DFT results

We ran DFT-r2SCAN on Mg2Pt2ZnSi (Ibam) and found that its density of states at the Fermi level with spin-orbit coupling is 0.35 per eV per atom and its cohesive energy per atom with spin-orbit coupling (SOC) is 3.95 eV/atom.
We ran r2SCAN+U on Fe5O3F7 (C2) and found that its enthalpy of formation is -2.25 eV/atom.
When KBiMo2O8 (P-3m1) is calculated with r2SCAN shifted to the HSE06 gap, the ordinary-ray index of refraction at a wavelength of 589 nm is 1.98 and the refractive index n_c at 589 nm is 1.99.
When Y2Co15Ni2 (R-3m) is calculated with DFT-r2SCAN, the N(E_F) is 0.85 per eV per atom.
When CeAg3F7 (Cm) is calculated with DFT-HSE06, the calculated min. direct gap is 2.43 eV, the calculated band gap including spin-orbit coupling is 2.21 eV and the calculated lowest direct bandgap including spin-orbit interaction is 2.21 eV.
We ran DFT-r2SCAN on YCrRh4Ga2 (P4/mmm) and found that its NN Cr–Rh separation is 2.61 Å, its NN Rh–Ga separation is 2.61 Å and its NN Y–Rh separation is 2.78 Å.
We ran DFT-r2SCAN on YMn6Ge6 (P6/mmm) and found that its enthalpy of formation is -0.28 eV/atom.
We ran r2SCAN+U on CrW2O6 (P3) and found that its Bader partial charge averaged over Cr sites is 1.87 e, its Bader partial charge averaged over W sites is 2.74 e and its Bader partial charge averaged over O sites is -1.22 e.
When CaHfCu2 (P4/mmm) is calculated with DFT-r2SCAN, the enthalpy of formation is -0.07 eV/atom.
We ran r2SCAN+rVV10 on DySI (Pmmn) (remark: 4f levels left out) and found that its calculated hydrostatic deformation potential of the lowest direct gap (dE/d ln V) is 2.62 eV and its bulk modulus −V(∂P/∂V) is 15.3 GPa.
We ran r2SCAN+rVV10 on C8H18N10S2 (P-1) and found that its E_hull is 305 meV atom⁻¹, its cohesion energy is 4.11 eV/atom and its mass density is 1.55 g cm⁻³.
When CaPtGaSn (C2/m) is calculated with DFT-r2SCAN, the volume-normalized absorption cross section of a small nanosphere in water (400–700 nm) is 17 μm²/μm³ and the volume-normalized absorption cross section of a small nanosphere in water (700–1350 nm) is 6.8 μm²/μm³.